Computed values

Zr3N in P-31c | GGA-PBEsol | density of electronic states g(E) within roughly 0.4 eV on either side of the Fermi level: 0.831 states/eV per atom